Relaxed structures from a DFT study of Al(C2H5)3 adsorbed on Al-terminated NiAl(100)

They can include metastable forms and reference structures, such as a clean host or a free molecule. Learned potentials proposed many of the starting structures, and made any amorphous part.

A slab (Al49C6H15Ni36), relaxed in rev-vdW-DF2 with the first 48 atoms held:
106
Lattice="10.3862 0 0 -3.9947 9.5872 0 0 0 27.5" pbc="T T F"
Al 1.997 0.4 6
Al 5.992 1.198 6
Al -0.399 1.997 6
Al 3.595 2.796 6
Al 7.59 3.595 6
Al 1.198 4.394 6
Al 5.193 5.193 6
Al -1.198 5.992 6
Al 2.796 6.791 6
Al 6.791 7.59 6
Al 0.399 8.389 6
Al 4.394 9.188 6
Ni 0 0 7.44
Ni 3.995 0.799 7.44
Ni 7.989 1.598 7.44
Ni 1.598 2.397 7.44
Ni 5.593 3.196 7.44
Ni -0.799 3.995 7.44
Ni 3.196 4.794 7.44
Ni 7.19 5.593 7.44
Ni 0.799 6.392 7.44
Ni 4.794 7.19 7.44
Ni -1.598 7.989 7.44
Ni 2.397 8.788 7.44
Al 1.997 0.4 8.881
Al 5.992 1.198 8.881
Al -0.399 1.997 8.881
Al 3.595 2.796 8.881
Al 7.59 3.595 8.881
Al 1.198 4.394 8.881
Al 5.193 5.193 8.881
Al -1.198 5.992 8.881
Al 2.796 6.791 8.881
Al 6.791 7.59 8.881
Al 0.399 8.389 8.881
Al 4.394 9.188 8.881
Ni 0 0 10.321
Ni 3.995 0.799 10.321
Ni 7.989 1.598 10.321
Ni 1.598 2.397 10.321
Ni 5.593 3.196 10.321
Ni -0.799 3.995 10.321
Ni 3.196 4.794 10.321
Ni 7.19 5.593 10.321
Ni 0.799 6.392 10.321
Ni 4.794 7.19 10.321
Ni -1.598 7.989 10.321
Ni 2.397 8.788 10.321
Al 2.028 0.394 11.741
Al -0.407 2.015 11.725
Al 5.972 1.204 11.789
Al 3.592 2.818 11.771
Al 7.575 3.613 11.772
Al 1.217 4.407 11.778
Al 5.192 5.199 11.792
Al -1.188 5.968 11.786
Al 2.795 6.799 11.799
Al 6.776 7.557 11.769
Al 0.424 8.392 11.766
Al 4.371 9.155 11.767
Ni 0.008 0.01 13.011
Ni 8.037 1.57 13.141
Ni 1.554 2.346 13.145
Ni -1.618 7.993 13.154
Ni 3.939 0.823 13.296
Ni 5.539 3.262 13.288
Ni -0.773 3.919 13.257
Ni 7.156 5.618 13.323
Ni 0.859 6.386 13.305
Ni 4.772 7.157 13.29
Ni 2.441 8.791 13.346
Ni 3.244 4.888 13.352
Al 7.61 3.538 14.549
Al 0.344 8.401 14.524
Al 6.024 1.244 14.578
Al 3.506 2.808 14.561
Al 1.209 4.337 14.578
Al -1.193 5.983 14.579
Al 1.926 0.383 14.682
Al -0.382 1.925 14.695
Al 6.799 7.682 14.658
Al 4.49 9.225 14.67
Al 5.233 5.198 14.837
Al 2.785 6.842 14.839
Al 0.014 0.006 16.528
C 5.447 5.042 16.842
C 2.592 6.97 16.85
H 0.499 7.659 16.944
H 6.533 4.904 17.011
H 1.713 8.958 17.135
H 4.974 2.932 17.186
H 2.424 5.948 17.235
H 5.21 6.021 17.292
H 3.563 7.295 17.263
H 3.585 4.019 17.403
C 1.498 7.901 17.372
C 4.675 3.93 17.554
H -2.888 7.399 18.476
H 1.366 7.838 18.466
C -3.854 9.37 18.502
H 4.848 3.929 18.644
H -1.749 8.752 18.559
C -2.734 8.401 18.908
H 5.556 9.014 18.875
H 0.301 0.776 18.957
H -2.669 8.279 20.002

A slab (Al49C6H15Ni36), relaxed in rev-vdW-DF2 with the first 48 atoms held:
106
Lattice="10.3862 0 0 -3.9947 9.5872 0 0 0 27.5" pbc="T T F"
Al 1.997 0.4 6
Al 5.992 1.198 6
Al -0.399 1.997 6
Al 3.595 2.796 6
Al 7.59 3.595 6
Al 1.198 4.394 6
Al 5.193 5.193 6
Al -1.198 5.992 6
Al 2.796 6.791 6
Al 6.791 7.59 6
Al 0.399 8.389 6
Al 4.394 9.188 6
Ni 0 0 7.44
Ni 3.995 0.799 7.44
Ni 7.989 1.598 7.44
Ni 1.598 2.397 7.44
Ni 5.593 3.196 7.44
Ni -0.799 3.995 7.44
Ni 3.196 4.794 7.44
Ni 7.19 5.593 7.44
Ni 0.799 6.392 7.44
Ni 4.794 7.19 7.44
Ni -1.598 7.989 7.44
Ni 2.397 8.788 7.44
Al 1.997 0.4 8.881
Al 5.992 1.198 8.881
Al -0.399 1.997 8.881
Al 3.595 2.796 8.881
Al 7.59 3.595 8.881
Al 1.198 4.394 8.881
Al 5.193 5.193 8.881
Al -1.198 5.992 8.881
Al 2.796 6.791 8.881
Al 6.791 7.59 8.881
Al 0.399 8.389 8.881
Al 4.394 9.188 8.881
Ni 0 0 10.321
Ni 3.995 0.799 10.321
Ni 7.989 1.598 10.321
Ni 1.598 2.397 10.321
Ni 5.593 3.196 10.321
Ni -0.799 3.995 10.321
Ni 3.196 4.794 10.321
Ni 7.19 5.593 10.321
Ni 0.799 6.392 10.321
Ni 4.794 7.19 10.321
Ni -1.598 7.989 10.321
Ni 2.397 8.788 10.321
Al 3.591 2.783 11.75
Al 1.985 0.4 11.784
Al 5.981 1.177 11.763
Al -0.408 1.977 11.758
Al 7.587 3.616 11.754
Al 1.193 4.42 11.77
Al 5.203 5.215 11.764
Al -1.183 5.988 11.766
Al 2.822 6.813 11.801
Al 6.801 7.589 11.764
Al 0.407 8.378 11.772
Al 4.37 9.169 11.797
Ni 5.588 3.196 13.149
Ni 7.948 1.617 13.19
Ni 1.579 2.423 13.205
Ni -0.807 3.957 13.192
Ni 3.207 4.771 13.178
Ni -1.589 7.989 13.204
Ni 3.992 0.765 13.25
Ni 7.188 5.628 13.31
Ni 4.937 7.197 13.319
Ni 6.357 9.54 13.287
Ni 0.878 6.458 13.355
Ni 2.288 8.795 13.353
Al -1.154 5.931 14.531
Al 1.961 0.516 14.624
Al 5.97 1.266 14.616
Al -0.439 1.993 14.596
Al 3.604 2.797 14.596
Al 7.575 3.595 14.605
Al 1.212 4.386 14.606
Al 5.178 5.128 14.598
Al 2.921 6.771 14.626
Al 4.331 9.217 14.617
Al 6.953 7.639 14.757
Al 0.241 8.396 14.755
H 1.33 8.28 16.449
H 5.937 7.16 16.461
Al -1.774 8.923 16.837
C 6.89 7.49 16.952
C 0.34 8.275 16.977
H 7.841 5.53 17.259
H 0.169 6.109 17.326
H 6.469 8.308 17.567
H 0.47 9.199 17.572
C 7.316 6.306 17.839
C 0.392 7.032 17.886
H 0.745 1.823 18.031
H 6.447 5.826 18.315
H 1.388 6.907 18.339
C 2.033 0.157 18.646
H -2.396 6.629 18.645
H -0.151 0.46 18.715
H -0.333 7.106 18.709
H 2.934 0.779 18.798
C 0.784 1.038 18.804
H -1.934 8.98 19.444
H 0.75 1.54 19.785

A slab (Al49C6H15Ni36), relaxed in rev-vdW-DF2 with the first 48 atoms held:
106
Lattice="10.3862 0 0 -3.9947 9.5872 0 0 0 27.5" pbc="T T F"
Al 1.997 0.4 6
Al 5.992 1.198 6
Al -0.399 1.997 6
Al 3.595 2.796 6
Al 7.59 3.595 6
Al 1.198 4.394 6
Al 5.193 5.193 6
Al -1.198 5.992 6
Al 2.796 6.791 6
Al 6.791 7.59 6
Al 0.399 8.389 6
Al 4.394 9.188 6
Ni 0 0 7.44
Ni 3.995 0.799 7.44
Ni 7.989 1.598 7.44
Ni 1.598 2.397 7.44
Ni 5.593 3.196 7.44
Ni -0.799 3.995 7.44
Ni 3.196 4.794 7.44
Ni 7.19 5.593 7.44
Ni 0.799 6.392 7.44
Ni 4.794 7.19 7.44
Ni -1.598 7.989 7.44
Ni 2.397 8.788 7.44
Al 1.997 0.4 8.881
Al 5.992 1.198 8.881
Al -0.399 1.997 8.881
Al 3.595 2.796 8.881
Al 7.59 3.595 8.881
Al 1.198 4.394 8.881
Al 5.193 5.193 8.881
Al -1.198 5.992 8.881
Al 2.796 6.791 8.881
Al 6.791 7.59 8.881
Al 0.399 8.389 8.881
Al 4.394 9.188 8.881
Ni 0 0 10.321
Ni 3.995 0.799 10.321
Ni 7.989 1.598 10.321
Ni 1.598 2.397 10.321
Ni 5.593 3.196 10.321
Ni -0.799 3.995 10.321
Ni 3.196 4.794 10.321
Ni 7.19 5.593 10.321
Ni 0.799 6.392 10.321
Ni 4.794 7.19 10.321
Ni -1.598 7.989 10.321
Ni 2.397 8.788 10.321
Al -0.413 1.994 11.743
Al 2.014 0.386 11.758
Al 5.973 1.16 11.77
Al 3.575 2.806 11.753
Al 7.57 3.622 11.766
Al 1.2 4.406 11.771
Al 5.203 5.205 11.765
Al -1.172 6.008 11.777
Al 2.822 6.808 11.793
Al 6.788 7.569 11.769
Al 0.413 8.383 11.794
Al 4.38 9.174 11.784
Ni -3.976 9.563 13.1
Ni 7.976 1.61 13.164
Ni 1.561 2.355 13.156
Ni 5.539 3.147 13.158
Ni -0.823 3.97 13.207
Ni 3.931 0.829 13.279
Ni 3.198 4.835 13.256
Ni 7.238 5.67 13.314
Ni 0.95 6.394 13.323
Ni 4.821 7.201 13.331
Ni -1.657 8.025 13.278
Ni 2.456 8.748 13.377
Al 5.228 5.119 14.53
Al -1.1 5.995 14.541
Al 5.99 1.211 14.596
Al -0.426 2.002 14.61
Al 3.549 2.829 14.607
Al 7.55 3.586 14.588
Al 1.19 4.316 14.581
Al 0.366 8.409 14.563
Al 1.954 0.454 14.728
Al 4.463 9.295 14.684
Al 6.793 7.63 14.785
Al 2.872 6.781 14.852
Al 0.046 0.218 16.573
H 6.223 6.362 16.748
C 2.896 6.773 16.867
C 6.762 7.327 16.865
H -1.725 6.271 17.103
H 3.324 5.81 17.202
H 3.624 7.55 17.162
H 1.103 7.977 17.251
H 0.834 6.227 17.369
H 6.065 7.854 17.545
C 1.566 7.025 17.579
C -2.294 7.091 17.581
H -1.643 7.981 17.561
C -0.122 0.606 18.516
H 8.078 0.75 18.616
H 0.063 1.693 18.602
H -2.439 6.801 18.635
H 1.678 7.092 18.675
H 0.702 0.115 19.064
C 8.908 0.252 19.142
H 4.711 8.756 19.105
H 8.851 0.549 20.203

A slab (Al49C6H15Ni36), relaxed in rev-vdW-DF2 with the first 48 atoms held:
106
Lattice="10.3862 0 0 -3.9947 9.5872 0 0 0 27.5" pbc="T T F"
Al 1.997 0.4 6
Al 5.992 1.198 6
Al -0.399 1.997 6
Al 3.595 2.796 6
Al 7.59 3.595 6
Al 1.198 4.394 6
Al 5.193 5.193 6
Al -1.198 5.992 6
Al 2.796 6.791 6
Al 6.791 7.59 6
Al 0.399 8.389 6
Al 4.394 9.188 6
Ni 0 0 7.44
Ni 3.995 0.799 7.44
Ni 7.989 1.598 7.44
Ni 1.598 2.397 7.44
Ni 5.593 3.196 7.44
Ni -0.799 3.995 7.44
Ni 3.196 4.794 7.44
Ni 7.19 5.593 7.44
Ni 0.799 6.392 7.44
Ni 4.794 7.19 7.44
Ni -1.598 7.989 7.44
Ni 2.397 8.788 7.44
Al 1.997 0.4 8.881
Al 5.992 1.198 8.881
Al -0.399 1.997 8.881
Al 3.595 2.796 8.881
Al 7.59 3.595 8.881
Al 1.198 4.394 8.881
Al 5.193 5.193 8.881
Al -1.198 5.992 8.881
Al 2.796 6.791 8.881
Al 6.791 7.59 8.881
Al 0.399 8.389 8.881
Al 4.394 9.188 8.881
Ni 0 0 10.321
Ni 3.995 0.799 10.321
Ni 7.989 1.598 10.321
Ni 1.598 2.397 10.321
Ni 5.593 3.196 10.321
Ni -0.799 3.995 10.321
Ni 3.196 4.794 10.321
Ni 7.19 5.593 10.321
Ni 0.799 6.392 10.321
Ni 4.794 7.19 10.321
Ni -1.598 7.989 10.321
Ni 2.397 8.788 10.321
Al 6.795 7.604 11.749
Al 2.008 0.399 11.784
Al 6.017 1.217 11.797
Al -0.409 2.009 11.773
Al 3.585 2.796 11.764
Al 7.566 3.574 11.802
Al 1.183 4.397 11.766
Al 5.185 5.172 11.765
Al -1.192 5.966 11.77
Al 2.8 6.77 11.753
Al 0.408 8.409 11.758
Al 4.405 9.21 11.763
Ni 1.584 2.396 13.204
Ni 7.182 5.617 13.179
Ni 0.809 6.428 13.19
Ni 4.796 7.19 13.151
Ni -1.576 7.964 13.205
Ni 2.435 8.766 13.187
Ni 0 0.037 13.254
Ni 4.031 0.84 13.283
Ni 5.453 3.186 13.32
Ni 3.202 4.76 13.304
Ni 8.097 1.595 13.355
Ni -0.872 3.927 13.361
Al 1.162 4.456 14.532
Al 2.033 0.283 14.623
Al 6.053 1.165 14.619
Al 7.467 3.618 14.626
Al 5.21 5.257 14.6
Al -1.208 6.002 14.604
Al 2.811 6.789 14.609
Al 6.782 7.591 14.587
Al 0.439 8.39 14.604
Al 4.412 9.121 14.614
Al 3.435 2.745 14.742
Al -0.241 1.99 14.77
H 4.401 3.264 16.43
H 9.023 2.058 16.476
Al 1.799 1.465 16.837
C -0.354 2.112 16.962
C 3.492 2.882 16.967
H -0.24 4.29 17.247
H 2.494 4.806 17.349
H 3.978 2.075 17.548
H -0.427 1.199 17.583
C -0.399 3.375 17.841
C 3.077 4.044 17.89
H -2.382 8.145 18.005
H -1.374 3.479 18.344
H 3.956 4.55 18.319
H 6.521 8.942 18.545
C 1.927 0.632 18.646
H 0.37 3.352 18.625
H 2.464 3.688 18.73
C -2.782 8.862 18.741
H 3.001 0.492 18.869
H 1.547 1.314 19.429
H -2.675 8.404 19.738

A slab (Al49C6H15Ni36), relaxed in rev-vdW-DF2 with the first 48 atoms held:
106
Lattice="10.3862 0 0 -3.9947 9.5872 0 0 0 27.5" pbc="T T F"
Al 1.997 0.4 6
Al 5.992 1.198 6
Al -0.399 1.997 6
Al 3.595 2.796 6
Al 7.59 3.595 6
Al 1.198 4.394 6
Al 5.193 5.193 6
Al -1.198 5.992 6
Al 2.796 6.791 6
Al 6.791 7.59 6
Al 0.399 8.389 6
Al 4.394 9.188 6
Ni 0 0 7.44
Ni 3.995 0.799 7.44
Ni 7.989 1.598 7.44
Ni 1.598 2.397 7.44
Ni 5.593 3.196 7.44
Ni -0.799 3.995 7.44
Ni 3.196 4.794 7.44
Ni 7.19 5.593 7.44
Ni 0.799 6.392 7.44
Ni 4.794 7.19 7.44
Ni -1.598 7.989 7.44
Ni 2.397 8.788 7.44
Al 1.997 0.4 8.881
Al 5.992 1.198 8.881
Al -0.399 1.997 8.881
Al 3.595 2.796 8.881
Al 7.59 3.595 8.881
Al 1.198 4.394 8.881
Al 5.193 5.193 8.881
Al -1.198 5.992 8.881
Al 2.796 6.791 8.881
Al 6.791 7.59 8.881
Al 0.399 8.389 8.881
Al 4.394 9.188 8.881
Ni 0 0 10.321
Ni 3.995 0.799 10.321
Ni 7.989 1.598 10.321
Ni 1.598 2.397 10.321
Ni 5.593 3.196 10.321
Ni -0.799 3.995 10.321
Ni 3.196 4.794 10.321
Ni 7.19 5.593 10.321
Ni 0.799 6.392 10.321
Ni 4.794 7.19 10.321
Ni -1.598 7.989 10.321
Ni 2.397 8.788 10.321
Al 1.984 0.438 11.753
Al 5.995 1.167 11.755
Al -0.401 2.022 11.761
Al 3.584 2.817 11.768
Al 7.617 3.605 11.751
Al 1.21 4.384 11.806
Al 5.169 5.195 11.769
Al -1.162 5.977 11.777
Al 2.811 6.783 11.806
Al 6.75 7.588 11.75
Al 0.428 8.361 11.775
Al 4.369 9.181 11.761
Ni -1.629 8.01 13.01
Ni 3.978 0.783 13.144
Ni 7.197 5.617 13.142
Ni 7.943 1.636 13.221
Ni 5.629 3.168 13.155
Ni -3.99 9.582 13.165
Ni 1.596 2.395 13.327
Ni -0.75 4.048 13.333
Ni 3.168 4.807 13.346
Ni 0.86 6.353 13.301
Ni 4.796 7.196 13.322
Ni 2.362 8.715 13.338
Al -0.434 1.958 14.528
Al 4.409 9.24 14.527
Al 5.948 1.178 14.585
Al 3.657 2.76 14.572
Al 7.585 3.648 14.576
Al 5.248 5.15 14.573
Al 2.008 0.353 14.677
Al -1.237 6.084 14.665
Al 6.84 7.598 14.669
Al 0.295 8.389 14.663
Al 1.191 4.367 14.834
Al 2.834 6.797 14.837
Al -1.632 8.001 16.508
C 1.067 4.18 16.845
C 2.923 6.994 16.848
H 0.206 2.152 16.929
H 3.722 9.043 16.962
H -0.982 3.469 17.156
H 2.079 3.918 17.205
H 1.899 7.238 17.187
H 4.953 7.766 17.168
H 0.841 5.171 17.273
H 3.159 6.008 17.283
C 0.056 3.164 17.372
C 3.905 8.032 17.39
H 0.13 3.011 18.463
C -1.722 8.101 18.496
H 3.828 8.162 18.484
H -3.572 9.278 18.618
H 1.897 0.669 18.651
H -2.16 7.157 18.865
H -0.692 8.139 18.891
C -2.536 9.305 18.993
H -2.588 9.345 20.093
